Simulation summary

1. Au on free-standing pristine graphene under +4% biaxial strain (tensile): RPBE on r2SCAN+rVV10 geometries (remark: the same calculation in r2SCAN+rVV10 missed its lab check) adsorption energy at the most stable site, relative to the isolated atom (positive = bound) -0.16 eV, energy at the penetration transition state, referenced to the free atom 9.55 eV
2. Cu (copper) [Fm-3m], pair of substitutional chlorine atoms on the Cu sublattice, supercell of 108 sites, pair distance 4.85 Å, ideal sites 4.37 Å apart, 2 shared host neighbours: RPBE on rescaled r2SCAN geometries (remark: the same calculation in r2SCAN missed its lab check on indium's pairs in Cu and Ag; the interaction reaches far, so further shells and periodic images may matter) E$_{bind}$ (> 0 attractive, < 0 repulsive) -0.068 eV
3. one W adatom on 4% biaxially tensile-strained free-standing monolayer 1H-MoS$_2$ with two S vacancies, one on each face, as near as they can be: HSE06+rVV10 on r2SCAN+rVV10 geometries (remark: the same calculation in r2SCAN+rVV10 missed its lab check) adsorption energy at the most stable site, relative to the isolated atom (positive = bound) 6.70 eV, energy at the penetration transition state, referenced to the free atom -5.03 eV, energy of the most strongly bound site measured from the adatom state on the pristine sheet -1.58 eV, saddle-point energy for permeation through the sheet, relative to an adatom on the pristine sheet 0.09 eV
4. one In atom on suspended single-layer 1H-MoSe$_2$ containing one Mo vacancy: HSE06+rVV10 on r2SCAN+rVV10 geometries (remark: the same calculation in r2SCAN+rVV10 missed its lab check) adsorption energy at the most stable site, relative to the isolated atom (positive = bound) 5.26 eV, energy of the most strongly bound site measured from the adatom state on the pristine sheet -3.94 eV
5. Al [Fm-3m], Ti-H pair (Ti on Al's site and interstitial H), 108-site supercell, 3.42 Å apart, sharing 2 host neighbours, H beside 4 Al: RPBE on rescaled r2SCAN geometries (remark: not checked against measurements; takes r2SCAN's k-mesh correction, which is too large for this functional; may not be converged with the k-mesh) E$_{bind}$ (> 0 attractive, < 0 repulsive) 0.017 eV
6. Ag (silver) [Fm-3m], pair of substitutional In and Zn atoms on the Ag sublattice, periodic simulation cell of 108 sites: PBEsol on rescaled r2SCAN geometries (remark: the same calculation in r2SCAN missed its lab check on indium's pairs in Cu and Ag) binding energy E$_b$ in the most energetically favorable arrangement identified (positive values indicate attraction) -0.003 eV
7. one Cu atom on free-standing pristine hexagonal bilayer SiO2: HSE06+rVV10 on r2SCAN+rVV10 geometries (remark: the same calculation in r2SCAN+rVV10 missed its lab check) adsorption energy at the most stable site, relative to the isolated atom (positive = bound) 0.21 eV, energy at the penetration transition state, referenced to the free atom 0.17 eV
8. one Sb atom on suspended single-layer 1H-MoS$_2$ containing one Mo vacancy: r2SCAN+rVV10 (remark: this method missed its lab check) adsorption energy at the most stable site, relative to the isolated atom (positive = bound) 4.53 eV, energy at the penetration transition state, referenced to the free atom -1.97 eV, energy at the most stable site relative to bulk Sb -1.74 eV, E$_f$ of the penetration transition state (μ_Sb = bulk Sb) 0.82 eV, energy of the most strongly bound site measured from the adatom state on the pristine sheet -4.25 eV, saddle-point energy for permeation through the sheet, relative to an adatom on the pristine sheet -1.69 eV
9. Ti adatom on free-standing DV-graphene: RPBE on r2SCAN+rVV10 geometries (remark: the same calculation in r2SCAN+rVV10 missed its lab check) adsorption energy at the most stable site, relative to the isolated atom (positive = bound) 6.11 eV, energy at the penetration transition state, referenced to the free atom -4.86 eV, energy of the most strongly bound site measured from the adatom state on the pristine sheet -4.98 eV, saddle-point energy for permeation through the sheet, relative to an adatom on the pristine sheet -3.73 eV
10. lone Pb atom on a substrate-free pristine hexagonal bilayer SiO$_2$ membrane: r2SCAN+rVV10 (remark: this method missed its lab check) adsorption energy at the most stable site, relative to the isolated atom (positive = bound) 0.32 eV, energy at the penetration transition state, referenced to the free atom 1.61 eV, energy at the most stable site relative to bulk Pb 2.78 eV, E$_f$ of the penetration transition state (μ_Pb = bulk Pb) 4.71 eV
11. Ti single atom + V_S(top) + V_S(bottom), nearest pair, in free-standing 1T-HfS$_2$ monolayer: rev-vdW-DF2 on r2SCAN+rVV10 geometries (remark: the same calculation in r2SCAN+rVV10 missed its lab check) adsorption energy at the most stable site, relative to the isolated atom (positive = bound) 5.18 eV, energy of the most strongly bound site measured from the adatom state on the pristine sheet -0.48 eV
12. one Ti atom on free-standing 1L 1H-MoS$_2$ with a 21.8°-misoriented 5-7 tilt boundary with S-S bonds: HSE06+rVV10 on r2SCAN+rVV10 geometries (remark: the same calculation in r2SCAN+rVV10 missed its lab check) adsorption energy at the most stable site, relative to the isolated atom (positive = bound) 7.10 eV, energy of the most strongly bound site measured from the adatom state on the pristine sheet -4.88 eV
13. Cu (single atom) / free-standing pristine 1L 1T-HfSe$_2$: HSE06+rVV10 on r2SCAN+rVV10 geometries (remark: the same calculation in r2SCAN+rVV10 missed its lab check) adsorption energy at the most stable site, relative to the isolated atom (positive = bound) 2.43 eV
14. Fe single atom + V_S(top) + V_S(bottom), nearest pair, in free-standing 1T-SnS$_2$ monolayer: r2SCAN+rVV10 (remark: this method missed its lab check; a lower state that displaces an atom of the sheet isn't counted) adsorption energy at the most stable site, relative to the isolated atom (positive = bound) 4.23 eV, energy at the most stable site relative to bulk Fe 0.66 eV, energy of the most strongly bound site measured from the adatom state on the pristine sheet -0.57 eV
15. Li (single atom) / free-standing pristine 1L 1T-HfSe$_2$: HSE06+rVV10 on r2SCAN+rVV10 geometries (remark: the same calculation in r2SCAN+rVV10 missed its lab check) adsorption energy at the most stable site, relative to the isolated atom (positive = bound) 2.63 eV
16. NiSi (nickel monosilicide) [Pnma], Al_Si–O_Ni pair with O off-center, structure type: MnP, supercell size: 96 sites: RPBE on rescaled r2SCAN geometries (remark: not checked against measurements; may include binding to the vacancy beside O) binding energy E$_b$ in the most energetically favorable arrangement identified (positive values indicate attraction) 0.600 eV